Relaxed structures from a DFT study of the reaction Co(CO)3(NO) → Co(CO)2(NO)* + CO (neutral ligand's displacement) on β-Si3N4(0001) with 6.0 NH2 and 6.0 NH per nm²

They can include metastable forms and reference structures, such as a clean host or a free molecule. Learned potentials proposed many of the starting structures, and made any amorphous part.

A slab (C3CoH45N70O4Si45), relaxed in r2SCAN+rVV10 with the first 60 atoms held:
168
Lattice="13.1581 0 0 -6.5791 11.3953 0 0 0 27.5" pbc="T T F"
H 10.907 0.976 6
H 6.859 1.361 6
H 1.971 1.461 6
H 4.328 4.775 6
H 0.28 5.159 6
H 8.55 5.26 6
H -2.251 8.573 6
H 6.859 8.958 6
H 1.971 9.058 6
H 4.546 1.866 6.36
H -0.657 2.727 6.36
H 9.269 3.005 6.359
H -2.033 5.664 6.36
H 5.922 6.525 6.36
H 2.689 6.803 6.359
H 4.546 9.463 6.36
H -0.657 10.323 6.36
H -3.89 10.602 6.359
N 8.772 0 7.197
Si 10.487 0.212 7.197
Si 7.731 1.379 7.197
Si 1.52 2.207 7.197
N -0.203 2.392 7.197
N 4.609 2.426 7.197
N 8.752 2.779 7.197
N 2.193 3.798 7.197
Si 3.908 4.011 7.197
Si 1.152 5.177 7.197
Si 8.099 6.006 7.197
N -1.97 6.225 7.197
N 6.376 6.191 7.197
N 2.173 6.577 7.197
N -4.386 7.597 7.197
Si -2.672 7.809 7.197
Si 7.731 8.975 7.197
Si 1.52 9.804 7.197
N -0.203 9.989 7.197
N 4.609 10.023 7.197
N -4.406 10.375 7.197
N 4.386 0 8.649
N 10.985 1.02 8.649
N 1.97 1.372 8.649
N 6.783 1.406 8.649
Si 5.059 1.591 8.649
Si -1.152 2.42 8.649
Si 9.251 3.586 8.649
N -2.193 3.799 8.649
N 4.406 4.818 8.649
N 0.203 5.205 8.649
N 8.549 5.171 8.649
Si -1.52 5.389 8.649
Si 5.427 6.218 8.649
Si 2.672 7.384 8.649
N 4.386 7.597 8.649
N -2.173 8.617 8.649
N 1.97 8.969 8.649
N 6.782 9.003 8.649
Si 5.059 9.188 8.649
Si -1.152 10.017 8.649
Si -3.908 11.183 8.649
N 8.772 0 10.131
Si 10.493 0.2 10.101
Si 7.738 1.39 10.102
Si 1.506 2.208 10.102
N -0.218 2.391 10.094
N 4.617 2.414 10.094
N 8.759 2.792 10.094
N 2.193 3.799 10.131
Si 3.914 3.999 10.102
Si 1.159 5.189 10.102
Si 8.085 6.007 10.101
N -1.962 6.212 10.094
N 6.36 6.191 10.095
N 2.182 6.591 10.096
N -4.386 7.597 10.131
Si -2.665 7.797 10.102
Si 7.738 8.987 10.102
Si 1.506 9.804 10.102
N -0.219 9.988 10.095
N 4.617 10.009 10.096
N -4.399 10.389 10.095
N 4.386 -0.001 11.648
N 10.991 1.002 11.554
N 1.953 1.376 11.556
N 6.794 1.418 11.555
Si 5.074 1.586 11.555
Si -1.163 2.408 11.556
Si 9.246 3.601 11.555
N -2.193 3.798 11.647
N 4.411 4.803 11.556
N 0.216 5.219 11.555
N 8.531 5.175 11.554
Si -1.504 5.385 11.555
Si 5.417 6.208 11.558
Si 2.667 7.398 11.559
N -2.169 8.6 11.556
N 1.954 8.973 11.557
N 6.794 9.016 11.558
Si 5.074 9.186 11.559
Si -1.163 10.005 11.556
Si -3.912 11.198 11.556
N 4.386 7.598 11.654
N -0.156 2.42 12.936
N 4.561 2.451 12.937
N 8.752 2.724 12.935
N 6.424 6.216 12.941
N -2.02 6.25 12.935
N 2.173 6.522 12.942
N -0.158 10.018 12.938
N 4.563 10.054 12.942
N -4.404 10.321 12.939
Si 10.475 0.233 13.018
Si 7.722 1.363 13.018
Si 1.538 2.209 13.018
Si 3.896 4.024 13.016
Si 1.141 5.159 13.02
Si 8.12 6.005 13.019
Si -2.682 7.823 13.018
Si 7.725 8.958 13.018
Si 1.537 9.807 13.017
N 8.771 0 13.182
N 2.193 3.799 13.182
N -4.386 7.597 13.182
H 4.142 1.819 13.618
H 9.51 2.678 13.616
H -0.492 3.103 13.616
H -2.441 5.618 13.616
H 2.925 6.484 13.629
H 6.081 6.885 13.628
H 4.151 9.422 13.628
H -3.644 10.272 13.618
H -0.497 10.698 13.619
N 10.906 1.152 14.415
N 6.722 1.291 14.426
N 2.102 1.378 14.426
N 4.351 4.913 14.434
N 0.13 5.079 14.417
N 8.694 5.171 14.418
N -2.243 8.725 14.427
N 6.724 8.898 14.434
N 2.087 8.972 14.434
H 8.377 4.22 14.547
H 5.342 5.082 14.545
H -0.541 5.824 14.542
H 1.797 0.424 14.553
H 11.884 1.359 14.555
H 6.055 2.038 14.56
H 1.748 8.026 14.551
H -1.262 8.931 14.556
H 6.077 9.665 14.553
H 10.467 0.845 15.27
H 7.222 1.086 15.281
H 2.022 1.909 15.282
H 3.956 4.52 15.279
H 0.628 4.891 15.275
H 8.608 5.698 15.275
H -2.663 8.388 15.282
H 7.248 8.727 15.282
H 1.96 9.51 15.282
O 4.499 10.305 16.713
O 6.588 5.925 16.82
O 2.033 6.146 16.858
C 5.724 6.603 17.132
N 4.461 9.215 17.085
C 2.962 6.742 17.15
Co 4.396 7.677 17.634
C 4.4 7.488 19.406
O 4.401 7.389 20.543

A slab (C3CoH45N70O4Si45), relaxed in r2SCAN+rVV10 with the first 60 atoms held:
168
Lattice="13.1581 0 0 -6.5791 11.3953 0 0 0 27.5" pbc="T T F"
H 10.907 0.976 6
H 6.859 1.361 6
H 1.971 1.461 6
H 4.328 4.775 6
H 0.28 5.159 6
H 8.55 5.26 6
H -2.251 8.573 6
H 6.859 8.958 6
H 1.971 9.058 6
H 4.546 1.866 6.36
H -0.657 2.727 6.36
H 9.269 3.005 6.359
H -2.033 5.664 6.36
H 5.922 6.525 6.36
H 2.689 6.803 6.359
H 4.546 9.463 6.36
H -0.657 10.323 6.36
H -3.89 10.602 6.359
N 8.772 0 7.197
Si 10.487 0.212 7.197
Si 7.731 1.379 7.197
Si 1.52 2.207 7.197
N -0.203 2.392 7.197
N 4.609 2.426 7.197
N 8.752 2.779 7.197
N 2.193 3.798 7.197
Si 3.908 4.011 7.197
Si 1.152 5.177 7.197
Si 8.099 6.006 7.197
N -1.97 6.225 7.197
N 6.376 6.191 7.197
N 2.173 6.577 7.197
N -4.386 7.597 7.197
Si -2.672 7.809 7.197
Si 7.731 8.975 7.197
Si 1.52 9.804 7.197
N -0.203 9.989 7.197
N 4.609 10.023 7.197
N -4.406 10.375 7.197
N 4.386 0 8.649
N 10.985 1.02 8.649
N 1.97 1.372 8.649
N 6.783 1.406 8.649
Si 5.059 1.591 8.649
Si -1.152 2.42 8.649
Si 9.251 3.586 8.649
N -2.193 3.799 8.649
N 4.406 4.818 8.649
N 0.203 5.205 8.649
N 8.549 5.171 8.649
Si -1.52 5.389 8.649
Si 5.427 6.218 8.649
Si 2.672 7.384 8.649
N 4.386 7.597 8.649
N -2.173 8.617 8.649
N 1.97 8.969 8.649
N 6.782 9.003 8.649
Si 5.059 9.188 8.649
Si -1.152 10.017 8.649
Si -3.908 11.183 8.649
N 8.772 0 10.13
Si 10.493 0.2 10.102
Si 7.738 1.391 10.102
Si 1.506 2.207 10.102
N -0.219 2.392 10.095
N 4.618 2.413 10.095
N 8.759 2.793 10.095
N 2.193 3.798 10.131
Si 3.914 3.999 10.102
Si 1.159 5.188 10.102
Si 8.085 6.006 10.102
N -1.961 6.211 10.095
N 6.36 6.19 10.095
N 2.181 6.589 10.094
N -4.386 7.597 10.131
Si -2.665 7.797 10.102
Si 7.738 8.987 10.102
Si 1.506 9.806 10.098
N -0.219 9.989 10.094
N 4.618 10.01 10.095
N -4.398 10.389 10.095
N 1.953 8.972 11.549
N 4.386 0.001 11.648
N 10.99 1.002 11.557
N 1.952 1.376 11.557
N 6.795 1.42 11.557
Si 5.076 1.587 11.557
Si -1.164 2.408 11.557
Si 9.246 3.602 11.557
N -2.193 3.798 11.649
N 4.411 4.801 11.557
N 0.216 5.217 11.556
N 8.531 5.175 11.557
Si -1.504 5.385 11.557
Si 5.417 6.207 11.557
Si 2.668 7.399 11.554
N 4.387 7.597 11.65
N -2.168 8.6 11.557
N 6.796 9.017 11.557
Si 5.076 9.185 11.556
Si -1.164 10.005 11.556
Si -3.911 11.198 11.556
N -0.158 2.418 12.939
N 4.563 2.452 12.94
N 8.753 2.726 12.939
N 6.421 6.219 12.94
N -2.015 6.251 12.938
N 2.176 6.52 12.935
N -0.156 10.018 12.936
N 4.564 10.051 12.938
N -4.402 10.321 12.938
Si 10.478 0.228 13.022
Si 7.723 1.364 13.021
Si 1.536 2.207 13.02
Si 3.896 4.024 13.019
Si 1.144 5.16 13.02
Si 8.117 6.007 13.021
Si -2.68 7.824 13.02
Si 7.725 8.96 13.019
Si 1.539 9.809 13.006
N 8.773 0 13.181
N 2.192 3.797 13.184
N -4.385 7.597 13.184
H 4.145 1.819 13.621
H 9.508 2.684 13.621
H -0.501 3.091 13.623
H -2.426 5.618 13.624
H 2.935 6.471 13.614
H 6.083 6.898 13.621
H 4.147 9.417 13.62
H -3.646 10.275 13.621
H -0.493 10.695 13.619
N 10.91 1.127 14.431
N 6.728 1.29 14.433
N 2.098 1.376 14.428
N 4.334 4.927 14.429
N 0.147 5.094 14.43
N 8.677 5.176 14.429
N -2.237 8.724 14.428
N 6.723 8.893 14.427
N 2.104 8.963 14.404
H 1.782 8.011 14.519
H 1.789 0.424 14.56
H 11.886 1.333 14.585
H 6.059 2.034 14.567
H 8.365 4.226 14.567
H 5.314 5.137 14.558
H -0.513 5.844 14.579
H -1.254 8.922 14.552
H 6.061 9.645 14.559
H 10.445 0.843 15.282
H 7.232 1.087 15.285
H 2.033 1.91 15.283
H 3.916 4.583 15.283
H 0.637 4.858 15.282
H 8.623 5.713 15.283
H -2.647 8.377 15.285
H 7.219 8.681 15.281
H 2.012 9.487 15.262
O 4.619 7.437 16.575
O -0.139 7.534 17.09
N 3.738 7.889 17.154
C 0.869 7.942 17.437
O 8.799 0.038 17.481
C 2.304 10.313 17.693
Co 2.463 8.561 17.941
C 2.418 8.383 19.717
O 2.405 8.262 20.852

A slab (C3CoH45N70O4Si45), relaxed in r2SCAN+rVV10 with the first 60 atoms held:
168
Lattice="13.1581 0 0 -6.5791 11.3953 0 0 0 27.5" pbc="T T F"
H 10.907 0.976 6
H 6.859 1.361 6
H 1.971 1.461 6
H 4.328 4.775 6
H 0.28 5.159 6
H 8.55 5.26 6
H -2.251 8.573 6
H 6.859 8.958 6
H 1.971 9.058 6
H 4.546 1.866 6.36
H -0.657 2.727 6.36
H 9.268 3.005 6.359
H -2.033 5.664 6.36
H 5.922 6.525 6.36
H 2.69 6.803 6.359
H 4.546 9.463 6.36
H -0.657 10.323 6.36
H -3.89 10.602 6.359
N 8.772 0 7.197
Si 10.487 0.212 7.197
Si 7.731 1.378 7.197
Si 1.52 2.207 7.197
N -0.203 2.392 7.197
N 4.609 2.426 7.197
N 8.752 2.779 7.197
N 2.193 3.798 7.197
Si 3.908 4.011 7.197
Si 1.152 5.177 7.197
Si 8.099 6.006 7.197
N -1.97 6.225 7.197
N 6.376 6.19 7.197
N 2.173 6.577 7.197
N -4.386 7.597 7.197
Si -2.672 7.809 7.197
Si 7.731 8.975 7.197
Si 1.52 9.804 7.197
N -0.203 9.989 7.197
N 4.609 10.023 7.197
N -4.406 10.375 7.197
N 4.386 0 8.649
N 10.985 1.02 8.649
N 1.97 1.372 8.649
N 6.782 1.406 8.649
Si 5.059 1.591 8.649
Si -1.152 2.42 8.649
Si 9.251 3.586 8.649
N -2.193 3.798 8.649
N 4.406 4.818 8.649
N 0.203 5.205 8.649
N 8.549 5.171 8.649
Si -1.52 5.39 8.649
Si 5.427 6.218 8.649
Si 2.672 7.384 8.649
N 4.386 7.597 8.649
N -2.173 8.617 8.649
N 1.97 8.969 8.649
N 6.782 9.003 8.649
Si 5.059 9.188 8.649
Si -1.152 10.017 8.649
Si -3.908 11.183 8.649
N 8.772 0 10.131
Si 10.493 0.2 10.102
Si 7.738 1.39 10.102
Si 1.506 2.208 10.102
N -0.218 2.391 10.094
N 4.618 2.414 10.095
N 8.759 2.792 10.094
N 2.193 3.799 10.131
Si 3.914 3.999 10.103
Si 1.159 5.189 10.101
Si 8.085 6.006 10.102
N -1.962 6.212 10.094
N 6.359 6.191 10.096
N 2.182 6.59 10.096
N -4.386 7.597 10.131
Si -2.665 7.797 10.102
Si 7.737 8.987 10.102
Si 1.506 9.804 10.102
N -0.219 9.988 10.095
N 4.616 10.009 10.096
N -4.399 10.389 10.095
N 4.386 0 11.648
N 10.99 1.002 11.554
N 1.954 1.376 11.556
N 6.795 1.419 11.556
Si 5.075 1.587 11.556
Si -1.163 2.408 11.555
Si 9.246 3.601 11.556
N -2.193 3.798 11.647
N 4.411 4.802 11.558
N 0.216 5.218 11.554
N 8.53 5.174 11.556
Si -1.504 5.385 11.556
Si 5.417 6.208 11.559
Si 2.666 7.398 11.56
N -2.168 8.6 11.556
N 1.953 8.972 11.558
N 6.793 9.016 11.557
Si 5.073 9.185 11.559
Si -1.163 10.005 11.556
Si -3.911 11.199 11.555
N 4.385 7.597 11.654
N -0.156 2.419 12.935
N 4.561 2.45 12.938
N 8.755 2.723 12.936
N 6.423 6.22 12.942
N -2.019 6.251 12.936
N 2.169 6.522 12.943
N -0.158 10.018 12.939
N 4.563 10.052 12.942
N -4.403 10.321 12.937
Si 10.477 0.231 13.019
Si 7.724 1.363 13.019
Si 1.538 2.208 13.018
Si 3.897 4.024 13.019
Si 1.14 5.157 13.019
Si 8.119 6.005 13.021
Si -2.682 7.823 13.019
Si 7.726 8.959 13.016
Si 1.537 9.808 13.018
N 8.772 0 13.182
N 2.194 3.798 13.185
N -4.387 7.597 13.182
H 4.142 1.817 13.619
H 9.515 2.672 13.615
H -0.495 3.1 13.615
H -2.441 5.618 13.616
H 2.923 6.48 13.628
H 6.081 6.892 13.628
H 4.156 9.42 13.63
H -3.646 10.274 13.618
H -0.496 10.699 13.619
N 10.911 1.147 14.418
N 6.723 1.293 14.427
N 2.098 1.376 14.427
N 4.349 4.918 14.434
N 0.125 5.069 14.413
N 8.69 5.17 14.419
N -2.244 8.725 14.428
N 6.73 8.907 14.435
N 2.087 8.972 14.434
H 11.893 1.347 14.546
H 8.388 4.213 14.538
H 5.337 5.101 14.546
H 1.743 8.027 14.547
H 1.786 0.425 14.558
H 6.055 2.039 14.556
H -0.543 5.813 14.552
H -1.264 8.934 14.557
H 6.09 9.681 14.55
H 10.498 0.807 15.274
H 7.226 1.097 15.282
H 2.022 1.911 15.282
H 3.952 4.538 15.284
H 0.61 4.844 15.268
H 8.603 5.691 15.279
H -2.665 8.388 15.282
H 7.268 8.754 15.278
H 1.962 9.508 15.283
O 2.093 6.395 16.564
O 4.769 10.372 16.817
O 6.975 6.39 16.96
N 3.051 6.876 16.983
C 4.63 9.28 17.119
C 5.962 6.859 17.203
Co 4.387 7.586 17.604
C 4.446 7.672 19.382
O 4.459 7.72 20.522

A slab (C2CoH45N70O3Si45), relaxed in r2SCAN+rVV10 with the first 60 atoms held:
166
Lattice="13.1581 0 0 -6.5791 11.3953 0 0 0 27.5" pbc="T T F"
H 10.907 0.976 6
H 6.859 1.361 6
H 1.971 1.461 6
H 4.328 4.775 6
H 0.28 5.159 6
H 8.55 5.26 6
H -2.251 8.573 6
H 6.859 8.958 6
H 1.971 9.058 6
H 4.546 1.866 6.36
H -0.657 2.727 6.36
H 9.269 3.005 6.359
H -2.033 5.664 6.36
H 5.922 6.525 6.36
H 2.689 6.803 6.359
H 4.546 9.463 6.36
H -0.657 10.323 6.36
H -3.89 10.602 6.359
N 8.772 0 7.197
Si 10.487 0.212 7.197
Si 7.731 1.379 7.197
Si 1.52 2.207 7.197
N -0.203 2.392 7.197
N 4.609 2.426 7.197
N 8.752 2.779 7.197
N 2.193 3.798 7.197
Si 3.908 4.011 7.197
Si 1.152 5.177 7.197
Si 8.099 6.006 7.197
N -1.97 6.225 7.197
N 6.376 6.191 7.197
N 2.173 6.577 7.197
N -4.386 7.597 7.197
Si -2.672 7.809 7.197
Si 7.731 8.975 7.197
Si 1.52 9.804 7.197
N -0.203 9.989 7.197
N 4.609 10.023 7.197
N -4.406 10.375 7.197
N 4.386 0 8.649
N 10.985 1.02 8.649
N 1.97 1.372 8.649
N 6.783 1.406 8.649
Si 5.059 1.591 8.649
Si -1.152 2.42 8.649
Si 9.251 3.586 8.649
N -2.193 3.799 8.649
N 4.406 4.818 8.649
N 0.203 5.205 8.649
N 8.549 5.171 8.649
Si -1.52 5.389 8.649
Si 5.427 6.218 8.649
Si 2.672 7.384 8.649
N 4.386 7.597 8.649
N -2.173 8.617 8.649
N 1.97 8.969 8.649
N 6.782 9.003 8.649
Si 5.059 9.188 8.649
Si -1.152 10.017 8.649
Si -3.908 11.183 8.649
N 8.77 0 10.125
Si 10.49 0.206 10.103
Si 7.738 1.392 10.103
Si 1.505 2.207 10.103
N -0.219 2.391 10.095
N 4.619 2.411 10.096
N 8.76 2.794 10.094
N 2.193 3.798 10.129
Si 3.914 3.996 10.101
Si 1.158 5.187 10.102
Si 8.087 6.006 10.102
N -1.961 6.212 10.094
N 6.362 6.189 10.094
N 2.18 6.59 10.092
N -4.384 7.596 10.127
Si -2.664 7.797 10.102
Si 7.741 8.985 10.102
Si 1.506 9.807 10.095
N -0.219 9.985 10.097
N 4.613 10.011 10.1
N -4.398 10.389 10.096
Si 2.673 7.398 11.548
N 1.961 8.976 11.549
N 10.975 1.013 11.554
N 1.955 1.378 11.556
N 6.8 1.418 11.557
Si 5.082 1.587 11.56
Si -1.165 2.409 11.557
Si 9.247 3.603 11.557
N -2.192 3.801 11.648
N 4.409 4.8 11.554
N 0.217 5.222 11.557
N 8.53 5.176 11.556
Si -1.504 5.387 11.557
Si 5.418 6.2 11.552
N 4.391 7.592 11.645
N -2.172 8.598 11.558
N 6.799 9.004 11.559
Si 5.079 9.18 11.552
Si -1.165 10.001 11.56
Si -3.909 11.202 11.556
N 4.39 -0.001 11.652
N -0.155 2.418 12.936
N 4.575 2.456 12.941
N 8.749 2.733 12.939
N 6.422 6.21 12.936
N -2.015 6.253 12.937
N 2.19 6.515 12.935
N -0.155 10.003 12.945
N 4.579 10.063 12.927
N -4.408 10.329 12.939
Si 10.487 0.237 13.03
Si 7.723 1.372 13.029
Si 1.541 2.208 13.024
Si 3.9 4.021 13.019
Si 1.142 5.156 13.021
Si 8.118 6.001 13.023
Si -2.683 7.823 13.026
Si 7.735 8.961 13.017
Si 1.536 9.837 12.992
N 8.782 0.006 13.168
N 2.195 3.799 13.177
N 8.766 7.592 13.179
H 4.18 1.825 13.636
H 9.493 2.707 13.636
H -0.499 3.084 13.626
H -2.411 5.619 13.629
H 2.971 6.412 13.585
H 6.035 6.821 13.649
H -3.649 10.281 13.62
H -0.502 10.667 13.637
H 4.816 9.572 13.78
H 1.649 7.937 14.255
N 10.935 1.102 14.442
N 6.742 1.28 14.432
N 2.111 1.39 14.429
N 4.328 4.935 14.426
N 0.152 5.106 14.431
N 8.672 5.18 14.433
N -2.262 8.727 14.425
N 1.941 8.899 14.44
H 2.951 8.834 14.537
N 6.753 8.961 14.461
H 1.84 0.431 14.584
H 11.902 1.348 14.584
H 6.081 2.01 14.644
H 8.36 4.236 14.605
H 5.312 5.077 14.604
H -0.511 5.855 14.571
H -1.29 8.922 14.617
H 6.469 9.872 14.798
H 7.192 8.464 15.226
H 10.475 0.848 15.304
H 7.174 0.889 15.257
H 2.098 1.926 15.284
H 3.849 4.647 15.268
H 0.643 4.893 15.289
H 8.702 5.726 15.282
H -2.756 8.489 15.273
Co 1.24 9.455 16.296
N -0.226 10.145 16.465
O -1.22 10.649 16.812
C 2.56 10.432 16.901
C 1.429 7.909 17.115
O 3.372 11.094 17.385
O 1.523 6.931 17.714

A slab (C2CoH45N70O3Si45, net moment 2 μB), relaxed in r2SCAN+rVV10 with the first 60 atoms held:
166
Lattice="13.1581 0 0 -6.5791 11.3953 0 0 0 27.5" pbc="T T F"
H 10.907 0.976 6
H 6.859 1.361 6
H 1.971 1.461 6
H 4.328 4.775 6
H 0.28 5.159 6
H 8.55 5.26 6
H -2.251 8.573 6
H 6.859 8.958 6
H 1.971 9.058 6
H 4.546 1.866 6.36
H -0.657 2.727 6.36
H 9.269 3.005 6.359
H -2.033 5.664 6.36
H 5.922 6.525 6.36
H 2.689 6.803 6.359
H 4.546 9.463 6.36
H -0.657 10.323 6.36
H -3.89 10.602 6.359
N 8.772 0 7.197
Si 10.487 0.212 7.197
Si 7.731 1.379 7.197
Si 1.52 2.207 7.197
N -0.203 2.392 7.197
N 4.609 2.426 7.197
N 8.752 2.779 7.197
N 2.193 3.798 7.197
Si 3.908 4.011 7.197
Si 1.152 5.177 7.197
Si 8.099 6.006 7.197
N -1.97 6.225 7.197
N 6.376 6.191 7.197
N 2.173 6.577 7.197
N -4.386 7.597 7.197
Si -2.672 7.809 7.197
Si 7.731 8.975 7.197
Si 1.52 9.804 7.197
N -0.203 9.989 7.197
N 4.609 10.023 7.197
N -4.406 10.375 7.197
N 4.386 0 8.649
N 10.985 1.02 8.649
N 1.97 1.372 8.649
N 6.783 1.406 8.649
Si 5.059 1.591 8.649
Si -1.152 2.42 8.649
Si 9.251 3.586 8.649
N -2.193 3.799 8.649
N 4.406 4.818 8.649
N 0.203 5.205 8.649
N 8.549 5.171 8.649
Si -1.52 5.389 8.649
Si 5.427 6.218 8.649
Si 2.672 7.384 8.649
N 4.386 7.597 8.649
N -2.173 8.617 8.649
N 1.97 8.969 8.649
N 6.782 9.003 8.649
Si 5.059 9.188 8.649
Si -1.152 10.017 8.649
Si -3.908 11.183 8.649
N 8.77 0 10.124
Si 10.49 0.206 10.102
Si 7.738 1.393 10.103
Si 1.506 2.207 10.103
N -0.219 2.391 10.095
N 4.619 2.411 10.096
N 8.76 2.794 10.094
N 2.193 3.798 10.129
Si 3.914 3.996 10.101
Si 1.158 5.186 10.102
Si 8.088 6.007 10.102
N -1.961 6.212 10.094
N 6.362 6.189 10.093
N 2.18 6.589 10.091
N -4.384 7.597 10.128
Si -2.663 7.798 10.104
Si 7.741 8.985 10.102
Si 1.505 9.807 10.094
N -0.22 9.985 10.098
N 4.613 10.011 10.1
N -4.398 10.389 10.096
Si 2.674 7.397 11.546
N 1.961 8.975 11.546
N 10.973 1.015 11.553
N 1.955 1.377 11.556
N 6.801 1.419 11.558
Si 5.082 1.586 11.56
Si -1.165 2.409 11.556
Si 9.247 3.603 11.557
N -2.192 3.801 11.648
N 4.408 4.8 11.554
N 0.216 5.221 11.556
N 8.53 5.176 11.556
Si -1.505 5.387 11.557
Si 5.418 6.2 11.551
N 4.39 7.592 11.645
N -2.168 8.597 11.561
N 6.799 9.003 11.56
Si 5.079 9.18 11.553
Si -1.163 10 11.563
Si -3.908 11.202 11.557
N -2.188 11.393 11.654
N -0.156 2.415 12.936
N 4.572 2.456 12.939
N 8.749 2.735 12.939
N 6.422 6.21 12.935
N -2.015 6.253 12.938
N 2.19 6.511 12.932
N 4.579 10.063 12.929
N -4.409 10.33 12.94
Si 10.488 0.238 13.029
Si 7.723 1.374 13.031
Si 1.539 2.206 13.024
Si 3.898 4.02 13.018
Si 1.141 5.154 13.02
Si 8.118 6 13.024
Si -2.682 7.823 13.03
Si 7.736 8.961 13.018
Si 1.542 9.838 12.987
N -0.151 10.006 12.951
N 8.783 0.008 13.167
N 2.193 3.798 13.177
N 8.767 7.591 13.179
H 4.172 1.824 13.632
H 9.489 2.714 13.638
H -0.503 3.078 13.629
H -2.413 5.618 13.629
H 2.974 6.404 13.579
H -3.648 10.277 13.619
H -0.486 10.696 13.626
H 6.031 6.815 13.651
H 4.855 9.592 13.781
H 1.667 7.927 14.227
N 10.932 1.102 14.443
N 6.738 1.284 14.427
N 2.11 1.39 14.429
N 4.327 4.934 14.425
N 0.152 5.106 14.43
N 8.671 5.18 14.435
N -2.266 8.732 14.423
N 1.975 8.886 14.418
H 2.989 8.798 14.456
N 6.755 8.964 14.464
H 1.845 0.43 14.586
H 11.901 1.336 14.598
H 6.06 2 14.629
H 8.354 4.239 14.611
H 5.311 5.072 14.604
H -0.518 5.849 14.569
H -1.314 9.007 14.6
H 6.496 9.876 14.819
H 7.176 8.441 15.221
H 10.462 0.842 15.298
H 7.129 0.866 15.26
H 2.105 1.925 15.285
H 3.847 4.646 15.267
H 0.638 4.887 15.289
H 8.71 5.729 15.281
H -2.759 8.545 15.283
Co 1.465 9.363 16.336
O -1.103 10.39 16.739
N 0.088 10.434 16.67
C 2.902 10.217 16.992
C 1.589 7.852 17.256
O 3.872 10.684 17.396
O 1.619 6.892 17.89

A slab (C2CoH45N70O3Si45), relaxed in r2SCAN+rVV10 with the first 60 atoms held:
166
Lattice="13.1581 0 0 -6.5791 11.3953 0 0 0 27.5" pbc="T T F"
H 10.907 0.976 6
H 6.859 1.361 6
H 1.971 1.461 6
H 4.328 4.775 6
H 0.28 5.159 6
H 8.55 5.26 6
H -2.251 8.573 6
H 6.859 8.958 6
H 1.971 9.058 6
H 4.546 1.866 6.36
H -0.657 2.727 6.36
H 9.269 3.005 6.359
H -2.033 5.664 6.36
H 5.922 6.525 6.36
H 2.689 6.803 6.359
H 4.546 9.463 6.36
H -0.657 10.323 6.36
H -3.89 10.602 6.359
N 8.772 0 7.197
Si 10.487 0.212 7.197
Si 7.731 1.379 7.197
Si 1.52 2.207 7.197
N -0.203 2.392 7.197
N 4.609 2.426 7.197
N 8.752 2.779 7.197
N 2.193 3.798 7.197
Si 3.908 4.011 7.197
Si 1.152 5.177 7.197
Si 8.099 6.006 7.197
N -1.97 6.225 7.197
N 6.376 6.191 7.197
N 2.173 6.577 7.197
N -4.386 7.597 7.197
Si -2.672 7.809 7.197
Si 7.731 8.975 7.197
Si 1.52 9.804 7.197
N -0.203 9.989 7.197
N 4.609 10.023 7.197
N -4.406 10.375 7.197
N 4.386 0 8.649
N 10.985 1.02 8.649
N 1.97 1.372 8.649
N 6.783 1.406 8.649
Si 5.059 1.591 8.649
Si -1.152 2.42 8.649
Si 9.251 3.586 8.649
N -2.193 3.799 8.649
N 4.406 4.818 8.649
N 0.203 5.205 8.649
N 8.549 5.171 8.649
Si -1.52 5.389 8.649
Si 5.427 6.218 8.649
Si 2.672 7.384 8.649
N 4.386 7.597 8.649
N -2.173 8.617 8.649
N 1.97 8.969 8.649
N 6.782 9.003 8.649
Si 5.059 9.188 8.649
Si -1.152 10.017 8.649
Si -3.908 11.183 8.649
Si 10.494 0.2 10.105
Si 7.739 1.391 10.104
Si 1.504 2.21 10.101
N -0.221 2.391 10.095
N 4.62 2.416 10.093
N 8.762 2.791 10.095
N 2.192 3.8 10.129
Si 3.914 3.999 10.102
Si 1.157 5.188 10.103
Si 8.087 6.006 10.103
N -1.96 6.212 10.096
N 6.362 6.189 10.093
N 2.181 6.59 10.093
N -4.385 7.597 10.13
Si -2.664 7.797 10.102
Si 7.739 8.987 10.102
Si 1.506 9.804 10.1
N -0.218 9.988 10.093
N 4.613 10.007 10.099
N -4.4 10.39 10.092
N 2.192 11.393 10.136
Si 2.679 7.393 11.548
Si -1.176 10.015 11.545
Si -3.916 11.206 11.549
N 4.381 0.008 11.634
N 10.987 0.997 11.562
N 1.952 1.382 11.553
N 6.799 1.422 11.56
Si 5.078 1.591 11.555
Si -1.165 2.405 11.56
Si 9.247 3.603 11.558
N -2.192 3.8 11.65
N 4.413 4.797 11.556
N 0.218 5.229 11.561
N 8.53 5.174 11.557
Si -1.504 5.388 11.561
Si 5.421 6.2 11.556
N 4.392 7.593 11.644
N -2.165 8.601 11.556
N 1.946 8.964 11.564
N 6.797 9.017 11.555
Si 5.079 9.18 11.558
N -0.152 2.427 12.934
N 4.572 2.449 12.941
N 8.759 2.723 12.939
N 6.421 6.216 12.939
N -2.02 6.257 12.94
N 2.208 6.51 12.94
N 4.544 10.042 12.934
N -0.172 10.067 12.926
N -4.405 10.331 12.926
Si 10.481 0.228 13.037
Si 7.724 1.37 13.03
Si 1.54 2.208 13.021
Si 3.906 4.019 13.023
Si 1.15 5.154 13.022
Si 8.116 6.006 13.023
Si -2.69 7.83 13.02
Si 7.728 8.97 13.02
Si 1.518 9.831 12.997
N 2.2 3.797 13.178
N 8.766 7.597 13.176
N 2.194 11.392 13.2
H 4.158 1.817 13.626
H 9.513 2.686 13.625
H -0.497 3.093 13.625
H -2.44 5.626 13.622
H 3.001 6.391 13.578
H 6.068 6.878 13.629
H -3.661 10.297 13.622
H -0.49 10.791 13.574
H 4.374 9.437 13.732
H 1.705 7.841 14.089
N 10.933 1.134 14.422
N 6.733 1.285 14.441
N 2.103 1.38 14.426
N 4.326 4.932 14.42
N 0.155 5.112 14.428
N 8.681 5.181 14.429
N -2.268 8.75 14.415
N 1.726 8.811 14.448
N 6.748 8.931 14.429
H -0.535 5.84 14.545
H -1.316 9.058 14.525
H 1.785 0.434 14.579
H 11.906 1.362 14.552
H 6.07 2.031 14.598
H 8.368 4.232 14.577
H 5.291 5.164 14.598
H 6.167 9.719 14.67
H 0.835 8.926 14.924
H 10.478 0.9 15.291
H 7.237 1.056 15.287
H 2.069 1.922 15.279
H 3.836 4.699 15.271
H 0.638 4.918 15.294
H 8.633 5.718 15.283
H -2.68 8.456 15.289
H 7.152 8.511 15.252
N 4.341 7.843 16.104
Co 2.944 8.683 16.111
O 5.273 7.209 16.413
C 2.933 10.345 16.669
O 9.502 0.005 17.137
C 1.833 7.892 17.213
O 1.185 7.371 18.008
